Simulation summary

Within r2SCAN meta-GGA, orthorhombic Sc2InIrO8 [Cmmm, No. 65] is found to have a plasma frequency ωp of 0.85 eV, an RMS Fermi velocity of 1.57 ×10⁵ m/s, a product of resistivity and mean free path of 111 ×10⁻¹⁶ Ω m², a minimum unscreened plasma frequency of 0.57 eV, a maximum plasma energy ħω_p of 0.99 eV and a resistivity–mean free path product along the best axis of 88.3 ×10⁻¹⁶ Ω m².
Within r2SCAN meta-GGA, Au2Zn8Ga [C2/m] is found to have a formation energy per atom of -0.1 eV/atom.
Within r2SCAN meta-GGA, hexagonal ZrPtIn [P-62c, No. 190] is found to have a CIELAB lightness L* of 80, a CIELAB a* (+ red, − green) of -1, a colour coordinate b* of 6 and a chroma in the CIE L*a*b* colour space of 7.
Within HSE06 hybrid DFT, monoclinic Tl2Ag2HfSe4 [C2/m, No. 12] is found to have a computed minimum vertical gap between the valence and conduction bands of 1.22 eV, a computed SOC-corrected band gap of 0.97 eV and a computed lowest direct energy gap with spin–orbit effects of 1.15 eV.
orthorhombic CaAg2Au10 [Fmmm, No. 69] was studied in r2SCAN meta-GGA, where its zz component of the Ca electric-field-gradient tensor in its principal axis system equals 0.43 ×10²¹ V/m², its calcium electric field gradient (EFG) asymmetry parameter equals 0.09, its Ca quadrupolar coupling constant CQ (absolute value) equals 0.427 MHz, its Ca NQR frequency ν_NQR (highest line) equals 0.091 MHz, its zz component of the Ag electric-field-gradient tensor in its principal axis system equals 7.26 ×10²¹ V/m² and its silver electric field gradient (EFG) asymmetry parameter equals 0.76.
Within r2SCAN meta-GGA, Sc5Pd6In [Immm] is found to have a λ_dip (reflectance) of 410 nm and a dip reflectivity R_dip of 27 %.
tetragonal Ba2HfO4 [I4/mmm, No. 139] was studied in HSE06 hybrid DFT, where its computed minimum vertical gap between the valence and conduction bands equals 5.05 eV, its computed SOC-corrected band gap equals 4.85 eV and its computed lowest direct energy gap with spin–orbit effects equals 4.98 eV.
Within r²SCAN+rVV10, monoclinic Cs3YTh2Se6 [C2/m, No. 12] is found to have an Y 4d PDOS at EF (states/eV/Y atom) of 1.08, a Th 6d PDOS at EF (states/eV/Th atom) of 1.39, a Th 5f PDOS at EF (states/eV/Th atom) of 0.43 and a Se 4p PDOS at EF (states/eV/Se atom) of 0.087.
Within r2SCAN meta-GGA, monoclinic Fe2Ni5Pt4 [C2/m, No. 12] is found to have a shear elastic modulus of 82.2 GPa, a tensile modulus of 220 GPa, a Poisson's ratio σ of 0.34, a crystal density of 14 g/cm³, a K of 222 GPa and a universal anisotropy index (5G_V/GR + KV/KR − 6) of 0.83.
V3Ni6Ga [P21/m] was studied in r2SCAN meta-GGA, where its volume equals 11 Å^3/atom.
Within r2SCAN meta-GGA, monoclinic SrNpN3 [C2/m, No. 12] is found to have a Bader partial charge averaged over Sr sites of 1.58 e, a Bader partial charge averaged over Np sites of 2.40 e and a Bader partial charge averaged over N sites of -1.33 e.
Within r²SCAN+U, monoclinic ZnGa2VO6 [C2/c, No. 15] is found to have a volume of 11 Å^3/atom.
Within r2SCAN meta-GGA, orthorhombic Ba6Ir5O16 [Cmce, No. 64] is found to have a magnetic moment of 0.0 μB/atom.
Within r2SCAN meta-GGA, tetragonal Sc2ZrAl5 [I4/mmm, No. 139] is found to have a Curie temperature of 84 K, a TMF of 133 K, a Curie–Weiss temperature of 133 K and a magnon band width of 465 meV.
Within HSE06 hybrid DFT, monoclinic Na2Mg2IO6 [C2/m, No. 12] is found to have a computed band gap of 0.7 eV.
Within r2SCAN meta-GGA, orthorhombic AgAu6Ga [Amm2, No. 38] is found to have a formation energy per atom of 0.0 eV/atom.